DFT results

optB88-vdW run on Mg3WO6 (space group R3) finished: min. optical phonon freq. at Γ (imag. as negative) = 183.8 cm^-1
MACE-MPA-0 (machine-learned potential) run on TiNbRu2Co2 (space group Imm2), +1.5% biaxial strain in the (010) plane finished: elastic strain energy = 5.637 meV/atom, mean in-plane stress σ_∥ (positive = tensile) = 4.179 GPa
HSE run on PdNiLa4N4 (space group Cmmm, No. 65), +2.4% biaxial strain in the (001) plane finished: calculated VBM–CBM gap = 0.00 eV
r²SCAN run on YKS2 (space group R-3m, No. 166) finished: bulk modulus B = 47 GPa
B3PW91 run on HgB2C8N8 (space group P-3m1, No. 164), at 0.5 GPa finished: calculated VBM–CBM gap = 6.66 eV
r2SCAN+D4 run on ordered GaSe0.5S0.5 (space group R3m, No. 160), +2% biaxial strain in the (0001) plane finished: electron effective mass m* = 0.18 m_0
r²SCAN run on Cu2AsCl (space group P3m1) finished: volume per atom = 17.1 Å3/atom
HSE12 run on SnIr7 (space group Fm-3m, No. 225), +2.4% uniaxial strain along [110], other dimensions held finished: DOS within ~0.2 eV of E_F = 0.459 states/eV per atom
PET-OMat-S (machine-learned potential) run on Ag3Hf5 (space group P4/mmm, No. 123) finished: volume per atom = 20.5 Å3/atom
GGA-PBEsol run on TaNi2MgO6 (space group R3, No. 146) finished: net magnetization = 0.30 μB per atom
MACE-MPA-0 (machine-learned potential) run on ordered Ga0.2Al0.8As0.2Sb0.8 (space group Cm, No. 8) finished: G_VRH = 26.43 GPa, E_VRH = 68.26 GPa, Poisson's ratio (Voigt–Reuss–Hill average) = 0.291, empirically estimated Vickers hardness = 3.991 GPa, longitudinal wave velocity of the polycrystalline aggregate = 4.555 km s⁻¹, S-wave velocity of the polycrystalline material = 2.473 km s⁻¹
PBEsol+D3(BJ) run on LaAsSb (space group P4/nmm, No. 129) finished: DOS within ~0.4 eV of E_F = 0.684 states/eV per atom
PET-OMAD-S (machine-learned potential) run on ZnCuPt2 (space group I4/mmm, No. 139) finished: stiffness matrix element C44 = 90.62 GPa, Poisson's ratio (Voigt–Reuss–Hill average) = 0.355, longitudinal wave velocity of the polycrystalline aggregate = 4.188 km s⁻¹, S-wave velocity of the polycrystalline material = 1.986 km s⁻¹, Debye temperature (elastic) = 279.0 K
r²SCAN run on Al5Cu3NiPt (space group P4mm, No. 99) finished: min. optical phonon freq. at Γ (imag. as negative) = 64.12 cm^-1
v2-sregTM run on GaBSbAs (space group Pmm2, No. 25) finished: reflectivity at 589 nm = 39.55 %, refractive index n (λ = 589 nm) = 4.309, extinction coefficient κ (λ = 589 nm) = 0.574, refractive index n (λ = 193 nm) = 1.103, extinction coefficient κ (λ = 193 nm) = 2.700
HSE run on AgCu3Bi3 (space group I4mm) finished: volume per atom = 21.3 Å3/atom
r2SCAN+SOC run on PtIn3 (space group I4/mmm) finished: DOS within ~0.2 eV of E_F = 0.424 states/eV per atom, average Fermi velocity = 9.026 10⁵ m/s
MACE-MPA-0 (machine-learned potential) run on GdBi2O4Cl (space group P4/mmm), -1% biaxial strain in the (001) plane (remark: without LO-TO splitting) finished: highest phonon wavenumber at q = 0 (without LO–TO splitting) = 521 cm^-1
r²SCAN run on AlFeSrSe4 (space group P4/nbm, No. 125) finished: largest local spin magnetic moment μ_spin = 3.755 μB
GGA-PBEsol run on Al2Au2Ba (space group I4/mmm, No. 139), at 0.5 GPa finished: volume per atom = 22.7 Å3/atom
rVV10 run on NbSn2TiTe8 (space group P3m1, No. 156) finished: stiffness matrix element C33 = 40.31 GPa, stiffness matrix element C44 = 9.30 GPa, Poisson's ratio (Voigt–Reuss–Hill average) = 0.332
r²SCAN run on RaAs2O6 (space group P-31m, No. 162), +2.4% uniaxial strain along [1-100] (remark: doubtful) finished: orientationally averaged effective hole mass (harmonic average) = 2.297 m_0
GGA-PBEsol run on FeMo4W5 (space group P4/mmm, No. 123) finished: net magnetization = 0.22 μB per atom
PET-OMat-S (machine-learned potential) run on Al2Cu4Y3 (space group C2/m, No. 12) finished: G_VRH = 26.96 GPa, E_VRH = 72.52 GPa, Poisson's ratio (Voigt–Reuss–Hill average) = 0.345, longitudinal wave velocity of the polycrystalline aggregate = 4.541 km s⁻¹, S-wave velocity of the polycrystalline material = 2.208 km s⁻¹, Debye temperature (elastic) = 275.9 K
optB88-vdW run on BiHgBaCs (space group F-43m, No. 216) finished: volume per atom = 42.7 Å3/atom
optB88-vdW run on Ti2Ru7 (space group Fmmm), +0.5% uniaxial strain along [001] finished: DOS within ~0.2 eV of E_F = 1.280 states/eV per atom
GGA-PBEsol run on AuCs2H5 (space group I4mm, No. 107), -2% biaxial strain in the (001) plane finished: calculated E_g (direct) = 1.206 eV
r2SCAN+rVV10 run on magnesium (space group I4/mmm, No. 139) finished: calculated VBM–CBM gap = 0.00 eV; vs lab value: Mg (hex, P63/mmc): band gap 0 eV (a metal, no gap)
GGA-PBEsol run on Co3Ir (space group Imm2, No. 44) finished: volume per atom = 11.5 Å3/atom
GGA-PBEsol run on Hf3Ge2 (space group P4/mbm), -3.6% biaxial strain in the (001) plane finished: DOS within ~0.2 eV of E_F = 0.688 states/eV per atom, elastic strain energy = 40.88 meV/atom, mean in-plane stress σ_∥ (positive = tensile) = -10.72 GPa
HSE06+D3 run on trigonal selenium (space group P3121, No. 152) finished: calculated VBM–CBM gap = 2.10 eV; vs lab value: band gap 1.8 eV (298 K)
r²SCAN run on Hg2Cd4SeTe5 (space group Cm, No. 8) finished: ΔE_f = -0.45 eV per atom